First-principles data

Ga2Y3Zn (space group P-3m1, no. 164) was studied in r²SCAN, where its ΔHf equals -0.58 eV/atom.
Within r²SCAN+rVV10, C15H18O7 (space group P21, no. 4) is found to have a ΔHf of -0.37 eV/atom.
Within r²SCAN, ZnMnGa4S8 (space group C2) is found to have a ΔHf of -0.90 eV/atom.
Ni3Si4Zr2 (space group Cmce, no. 64) was studied in r²SCAN, where its ΔHf equals -0.81 eV/atom.
AgI6Pa (space group C2/m, no. 12) was studied in r²SCAN+rVV10, where its ΔHf equals -0.85 eV/atom.
olivine FeLiO4P was studied in r²SCAN+U, where its ΔHf equals -2.30 eV/atom. When it is measured, the formation enthalpy is -1616 kJ/mol (triphylite, 298 K).
Within r²SCAN, P6Sc5Y (space group C2/m, no. 12) is found to have a ΔHf of -1.71 eV/atom.
Within r²SCAN+rVV10, Cl7RbSb2 (space group P-1, no. 2) is found to have a ΔHf of -1.37 eV/atom.
MnN3Na4 (space group C2/c, no. 15) was studied in r²SCAN, where its ΔHf equals -0.29 eV/atom.
Within r²SCAN, AuCaCuSr (space group Amm2, no. 38) is found to have a ΔHf of -0.45 eV/atom.
ZnInCrSe4 (space group Imma) was studied in r²SCAN, where its ΔHf equals -0.77 eV/atom.
Within r²SCAN+rVV10, Ba2GeSe5Te (space group Cmc21, no. 36) is found to have a ΔHf of -1.17 eV/atom.